transition-state theory on rev-vdW-DF2//r²SCAN+rVV10 (no better than guessing on published processes) run on amorphous Si3N4 with 4.3 NH2 and 4.3 NH per nm² versus amorphous SiO2 with 4.1 OH per nm², initial uptake of tricarbonyl(trimethylenemethane)ruthenium after the inhibitor acetic acid (100 Pa; a full layer wherever it stays), precursor at 10 Pa (remark: this method missed its lab check on sticking probabilities; first steps on ideal surfaces, not a film's selectivity; one patch of a glass that a learned potential made; the limits are for a further step that takes 1 s or no time; the reference surface relaxed to a lower form; the slab has a lower form; this approach missed its lab check on selectivity; uptake on Si3N4 is rough; uptake on SiO2 may be too high) finished: lower limit of log10(uptake rate on Si₃N₄ / uptake rate on SiO₂) at 150 °C = -0.9, upper limit of lg(R_Si₃N₄/R_SiO₂) at T = 150 °C = 0.4
r²SCAN+rVV10 with HSE06 band edges run on rhombohedral bismuth(III) telluride, Cu substitutional on Bi (CuBi) (remark: a further charge may be stable; this method missed its lab check) finished: maximum stable charge state, q_max = 0.00 e, lowest stable net charge = -2 e